{"formula": "the gas-phase dissociative ionization e⁻ + VI4 → VI3⁺ + I + 2 e⁻", "xc": "r2SCAN-D4//ωB97X-D3(BJ)", "remark": "not checked against measurements; includes a large, rough spin-orbit shift", "thermochemical threshold Eth(0 K) [eV]": 10.17}
{"formula": "neutral loss of NO on electron ionization of gaseous Co(CO)2(NO) (products: Co(CO)2⁺ + NO + 2 e⁻)", "xc": "CCSD(T)//ωB97X-D3(BJ)", "remark": "not checked against measurements; a large triples correction", "thermochemical threshold Eth(0 K) [eV]": 8.90}
{"formula": "Cl-atom loss on electron ionization of gaseous AlCl(OSiH3) (products: Al(OSiH3)⁺ + Cl + 2 e⁻)", "xc": "PBE0-D3(BJ)//ωB97X-D3(BJ)", "remark": "not checked against measurements", "thermochemical threshold Eth(0 K) [eV]": 11.89}
{"formula": "gas-phase dissociative ionization e⁻ + Si(OMe)3(O2CH) → Si(OMe)2(O2CH)⁺ + OCH3 + 2 e⁻", "xc": "ωB97M-V//ωB97X-D3(BJ)", "remark": "not checked against measurements", "thermochemical threshold Eth(0 K) [eV]": 10.90}
{"formula": "the gas-phase dissociative electron attachment e⁻ + YCl2(OMe) → YCl(OMe) + Cl⁻", "xc": "PBE0-D3(BJ)//ωB97X-D3(BJ)", "remark": "not checked against measurements", "thermochemical threshold Eth(0 K) [eV]": 1.69}
{"formula": "dipolar dissociation (DD) channel e⁻ + GaHF2 → F⁻ + [GaHF]⁺ + e⁻ (gas phase)", "xc": "CCSD(T)//ωB97X-D3(BJ)", "remark": "not checked against measurements", "thermochemical threshold Eth(0 K) [eV]": 10.13}
{"formula": "dissociative electron capture by gaseous SbOBr3 to give SbOBr2⁻ and atomic bromine", "xc": "CCSD(T)//ωB97X-D3(BJ)", "remark": "not checked against measurements", "thermochemical threshold Eth(0 K) [eV]": -1.91}
{"formula": "electron-attachment-induced cleavage of vapor-phase SiH3F into neutral SiH2F and the atomic hydrogen anion", "xc": "ωB97M-V//ωB97X-D3(BJ)", "remark": "not checked against measurements", "thermochemical threshold Eth(0 K) [eV]": 3.24}